We ran r2SCAN on He$_{\mathrm{i}}$ diffusion in cubic ruthenium monosilicide (RuSi) (space group Pm$\bar{3}$m) (at the highest saddle for diffusion in three dimensions, He next to 2 Ru and 3 Si) and found that its lower He vibrational frequency ħω normal to the jump path in a rigid host lattice is 70 meV and its vibrational quantum of He for the higher of two modes orthogonal to the reaction coordinate (rigid host) is 87 meV.
When the V_Si–He complex in orthorhombic titanium disilicide (TiSi$_2$) (space group Cmcm) (the lowest of the inequivalent Si sites, He next to 6 Ti and 6 Si) is calculated with r2SCAN, the lowest of the three local vibrational mode energies of He (host atoms fixed) is 38 meV, the intermediate ħω of the three localized He modes in a rigid host lattice is 57 meV and the highest of the three localised-mode energies of helium (frozen host) is 64 meV.
When the V_Ni–He complex in cubic trinickel silicide (Ni$_3$Si) (space group Pm$\bar{3}$m) (He next to 8 Ni and 4 Si) is calculated with r2SCAN, the lowest of the three local vibrational mode energies of He (host atoms fixed) is 67 meV, the intermediate ħω of the three localized He modes in a rigid host lattice is 69 meV and the highest of the three localised-mode energies of helium (frozen host) is 69 meV.
When the V_N–He complex in tetragonal AlN$_2$Ti (space group I4$_1$/amd) (He next to 2 Ti and 1 Al and 3 N) is calculated with r2SCAN, the lowest of the three local vibrational mode energies of He (host atoms fixed) is 65 meV, the intermediate ħω of the three localized He modes in a rigid host lattice is 78 meV and the highest of the three localised-mode energies of helium (frozen host) is 105 meV.